Ag$_2$MgCr$_2$O$_8$ (space group No. 38); DFT-r2SCAN; rate of change of the band gap with pressure -57.9 meV/GPa; computed ∂E$_g$/∂(ln V) 3.67 eV; computed rate of change of the minimum vertical gap with the natural logarithm of volume 2.34 eV; K 63.5 GPa
BaSc$_2$S$_4$ (space group No. 63); DFT-r2SCAN; rate of change of the band gap with pressure -40.0 meV/GPa; computed ∂E$_g$/∂(ln V) 2.84 eV; computed rate of change of the minimum vertical gap with the natural logarithm of volume 2.54 eV; K 71.2 GPa
CrTi$_6$O$_{12}$ (space group No. 2); r²SCAN+U; rate of change of the band gap with pressure -16.0 meV/GPa; computed ∂E$_g$/∂(ln V) 3.33 eV; computed rate of change of the minimum vertical gap with the natural logarithm of volume 2.69 eV; d(log moment)/d(log volume) 0.10; K 208 GPa
CuC$_{10}$O$_2$N$_2$H$_8$S$_2$ (space group No. 2); r²SCAN+rVV10; rate of change of the band gap with pressure -70.8 meV/GPa; computed ∂E$_g$/∂(ln V) 0.97 eV; computed rate of change of the minimum vertical gap with the natural logarithm of volume 0.59 eV; K 13.7 GPa
CaLa$_2$CrO$_6$ (space group No. 2); r²SCAN+U; rate of change of the band gap with pressure -3.2 meV/GPa; computed ∂E$_g$/∂(ln V) 0.45 eV; computed rate of change of the minimum vertical gap with the natural logarithm of volume 0.39 eV; d(log moment)/d(log volume) 0.36; K 142 GPa
CuAu-ordered CuAlS$_2$; DFT-r2SCAN; rate of change of the band gap with pressure 62.4 meV/GPa; computed ∂E$_g$/∂(ln V) -5.59 eV; computed rate of change of the minimum vertical gap with the natural logarithm of volume -5.59 eV; K 89.6 GPa; vs experiment: CuAlS2 (chalcopyrite, I-42d): bulk modulus = 94 GPa
SrGeOS$_2$ (space group No. 19); DFT-r2SCAN; rate of change of the band gap with pressure 30.3 meV/GPa; computed ∂E$_g$/∂(ln V) -0.89 eV; computed rate of change of the minimum vertical gap with the natural logarithm of volume -0.89 eV; K 29.3 GPa
BeSiAsP (space group No. 24); DFT-r2SCAN; rate of change of the band gap with pressure -30.0 meV/GPa; computed ∂E$_g$/∂(ln V) 2.74 eV; computed rate of change of the minimum vertical gap with the natural logarithm of volume 2.53 eV; K 91.4 GPa
Sr2Cu3O5 (space group Cmmm); DFT-r2SCAN; rate of change of the band gap with pressure 1.6 meV/GPa; computed ∂E$_g$/∂(ln V) -0.16 eV; computed rate of change of the minimum vertical gap with the natural logarithm of volume -0.51 eV; d(log moment)/d(log volume) 0.10; K 103 GPa
Bi$_6$GeTe$_{10}$ (space group No. 166); r²SCAN+rVV10; rate of change of the band gap with pressure -133 meV/GPa; computed ∂E$_g$/∂(ln V) 3.86 eV; computed rate of change of the minimum vertical gap with the natural logarithm of volume 3.86 eV; K 29.1 GPa
Ce(SO$_4$)$_2$·4H$_2$O (space group No. 70); r²SCAN+rVV10; rate of change of the band gap with pressure 62.8 meV/GPa; computed ∂E$_g$/∂(ln V) -2.90 eV; computed rate of change of the minimum vertical gap with the natural logarithm of volume -3.01 eV; K 46.2 GPa
C$_5$H$_9$N$_2$O$_8$Sm (space group No. 20); r²SCAN+rVV10 (remark: 4f levels left out); rate of change of the band gap with pressure -21.0 meV/GPa; computed ∂E$_g$/∂(ln V) 0.74 eV; computed rate of change of the minimum vertical gap with the natural logarithm of volume 0.27 eV; K 35.0 GPa
BaCaZnSe$_3$ (space group No. 63); r²SCAN+rVV10; rate of change of the band gap with pressure -57.9 meV/GPa; computed ∂E$_g$/∂(ln V) 2.25 eV; computed rate of change of the minimum vertical gap with the natural logarithm of volume 1.10 eV; K 38.9 GPa
Ag$_2$GeF$_6$ (space group No. 14); DFT-r2SCAN; rate of change of the band gap with pressure -31.2 meV/GPa; computed ∂E$_g$/∂(ln V) 1.18 eV; computed rate of change of the minimum vertical gap with the natural logarithm of volume 1.06 eV; K 37.7 GPa
Bi$_4$SnTe$_7$ (space group No. 164); r²SCAN+rVV10; rate of change of the band gap with pressure -118 meV/GPa; computed ∂E$_g$/∂(ln V) 3.45 eV; computed rate of change of the minimum vertical gap with the natural logarithm of volume 3.45 eV; K 29.3 GPa
YVO2(SeO3)2 (space group Aem2); DFT-r2SCAN; rate of change of the band gap with pressure -14.8 meV/GPa; computed ∂E$_g$/∂(ln V) 0.80 eV; computed rate of change of the minimum vertical gap with the natural logarithm of volume 0.67 eV; K 54.0 GPa
pyrochlore Dy$_2$Tc$_2$O$_7$; DFT-r2SCAN (remark: 4f levels left out; 4f moments left out); rate of change of the band gap with pressure -7.1 meV/GPa; computed ∂E$_g$/∂(ln V) 1.46 eV; computed rate of change of the minimum vertical gap with the natural logarithm of volume 2.11 eV; d(log moment)/d(log volume) 0.22; K 207 GPa
BaCa$_2$S$_3$ (space group No. 164); r²SCAN+rVV10; rate of change of the band gap with pressure -42.0 meV/GPa; computed ∂E$_g$/∂(ln V) 2.35 eV; computed rate of change of the minimum vertical gap with the natural logarithm of volume 2.14 eV; K 56.0 GPa
HfP$_2$O$_6$F$_2$ (space group No. 164); r²SCAN+rVV10; rate of change of the band gap with pressure -33.6 meV/GPa; computed ∂E$_g$/∂(ln V) 0.59 eV; computed rate of change of the minimum vertical gap with the natural logarithm of volume 0.59 eV; K 17.6 GPa
C$_9$H$_{10}$Br$_2$O (space group No. 2); r²SCAN+rVV10; rate of change of the band gap with pressure -14.8 meV/GPa; computed ∂E$_g$/∂(ln V) 0.19 eV; computed rate of change of the minimum vertical gap with the natural logarithm of volume -0.01 eV; K 12.8 GPa
MgSeF6 (space group P21/c); DFT-r2SCAN; rate of change of the band gap with pressure 53.1 meV/GPa; computed ∂E$_g$/∂(ln V) -1.35 eV; computed rate of change of the minimum vertical gap with the natural logarithm of volume -0.89 eV; K 25.5 GPa
Sr$_4$Ni$_3$O$_9$ (space group No. 150); r²SCAN+U; rate of change of the band gap with pressure -5.0 meV/GPa; computed ∂E$_g$/∂(ln V) 0.61 eV; computed rate of change of the minimum vertical gap with the natural logarithm of volume 0.65 eV; d(log moment)/d(log volume) 0.10; K 123 GPa
BaSiO$_3$ (space group No. 15); DFT-r2SCAN; rate of change of the band gap with pressure 69.0 meV/GPa; computed ∂E$_g$/∂(ln V) -4.62 eV; computed rate of change of the minimum vertical gap with the natural logarithm of volume -4.73 eV; K 66.9 GPa
Ba$_6$Te$_5$S (space group No. 12); r²SCAN+rVV10; rate of change of the band gap with pressure -60.9 meV/GPa; computed ∂E$_g$/∂(ln V) 2.06 eV; computed rate of change of the minimum vertical gap with the natural logarithm of volume 1.97 eV; K 33.9 GPa
clinopyroxene ZnSiO3 (space group C2/c); DFT-r2SCAN; rate of change of the band gap with pressure 28.8 meV/GPa; computed ∂E$_g$/∂(ln V) -1.96 eV; K 68.1 GPa; vs experiment: bulk modulus = 75 GPa (clinopyroxene HT-C2/c)
Ba2AlSbO6 (space group Fm-3m); DFT-r2SCAN; rate of change of the band gap with pressure 67.0 meV/GPa; computed ∂E$_g$/∂(ln V) -11.1 eV; computed rate of change of the minimum vertical gap with the natural logarithm of volume -11.1 eV; K 166 GPa
Sr$_2$RhSbO$_6$ (space group No. 14); DFT-r2SCAN; rate of change of the band gap with pressure 17.8 meV/GPa; computed ∂E$_g$/∂(ln V) -2.94 eV; computed rate of change of the minimum vertical gap with the natural logarithm of volume -2.87 eV; K 166 GPa
Sr$_2$Sb$_2$O$_2$Te$_3$ (space group No. 12); r²SCAN+rVV10; rate of change of the band gap with pressure -98.4 meV/GPa; computed ∂E$_g$/∂(ln V) 3.58 eV; computed rate of change of the minimum vertical gap with the natural logarithm of volume 1.45 eV; K 36.4 GPa
Ag$_2$CdGeS$_4$ (space group No. 33); DFT-r2SCAN; rate of change of the band gap with pressure 40.0 meV/GPa; computed ∂E$_g$/∂(ln V) -2.33 eV; computed rate of change of the minimum vertical gap with the natural logarithm of volume -2.33 eV; K 58.3 GPa
α-CsCl (space group No. 221); r²SCAN+rVV10; rate of change of the band gap with pressure -50.5 meV/GPa; computed ∂E$_g$/∂(ln V) 1.07 eV; computed rate of change of the minimum vertical gap with the natural logarithm of volume 1.07 eV; K 21.2 GPa; vs experiment: bulk modulus = 18.2 GPa (isothermal, zero pressure)
Mg$_2$CdZnO$_4$ (space group No. 121); DFT-r2SCAN; rate of change of the band gap with pressure 16.6 meV/GPa; computed ∂E$_g$/∂(ln V) -2.09 eV; computed rate of change of the minimum vertical gap with the natural logarithm of volume -2.09 eV; K 125 GPa
CsPaH2Cl8 (space group P-1); r²SCAN+rVV10; rate of change of the band gap with pressure -33.5 meV/GPa; computed ∂E$_g$/∂(ln V) 0.39 eV; computed rate of change of the minimum vertical gap with the natural logarithm of volume 0.36 eV; K 11.5 GPa